First-principles data

[r²SCAN] TlMo6Se8 [R-3], (01-12) surface: workfunction = 5.19 eV
[PBE] Ca₂Au₂Pb [P4/mbm], (2 0 1) surface plane: workfunction = 3.30 eV
[PBE] MgCuGe [P4/nmm], (111) surface: workfunction = 4.30 eV
[r²SCAN] Ca₂Pd₃Ge [R3̄m], (0001) surface plane: workfunction = 2.73 eV
[r2SCAN+rVV10] SrLaNi₄ [F4̄3m], (1 1 0) surface plane, non-spin-polarized: workfunction = 2.30 eV
[r²SCAN] CsPt3Tl5 [P6/mmm], (0001) surface: workfunction = 1.73 eV
[r2SCAN+rVV10] Y₂RuPd [Fm3̄m], (1 1 1) surface plane: workfunction = 3.31 eV
[PBE] K3Cu4Se4 [P2/m], (101) surface: workfunction = 3.81 eV
[r2SCAN+rVV10] TaMoC₂ [R3̄m], (101̄4) surface plane: workfunction = 4.08 eV
[PBE] NbSeS [P6₃/mmc], (0001) surface plane: workfunction = 5.62 eV
[r²SCAN] ZnAl₂Rh₂O₇ [P6₃mc], (101̄0) surface plane: workfunction = 5.67 eV
[r²SCAN] RuIr [Pmma], (1 0 1) surface plane: workfunction = 4.65 eV
[r2SCAN+rVV10] AlZrTe [I4/mmm], (0 0 1) surface plane: workfunction = 5.08 eV
[r2SCAN+rVV10] B2 TiZn [Pm-3m], (110) surface: workfunction = 4.47 eV
[PBE] CsCl-type LaZn [Pm3̄m], (2 1 1) surface plane: workfunction = 3.02 eV
[r2SCAN+rVV10] LaPt [Pm-3m], (111) surface: workfunction = 2.58 eV
[r²SCAN] HfAlB₄ [P6/mmm], (0001) surface plane: workfunction = 4.35 eV
[r2SCAN+rVV10] ε-titanium hydride [I4/mmm], (1 1 2) surface plane: workfunction = 3.28 eV
[r²SCAN] BaAl₂ [P4/nmm], (0 0 1) surface plane: workfunction = 2.12 eV
[r2SCAN+rVV10] ε-zirconium dihydride, (2 1 3) surface plane: workfunction = 3.39 eV
[r2SCAN+rVV10] BaNi₂Si₂ [I4/mmm], (0 0 1) surface plane, non-spin-polarized: workfunction = 1.65 eV
[PBE] Ru (ruthenium), (101̄2) surface plane: workfunction = 4.59 eV [lab value: Ru (P63/mmc): work function = 4.8 eV (polycrystal, preferred literature value)]
[r2SCAN+rVV10] Zr₃TlH₅ [P4/nmm], (0 0 1) surface plane: workfunction = 4.16 eV
[r²SCAN] IrZn [Pm3̄m], (1 1 1) surface plane: workfunction = 4.93 eV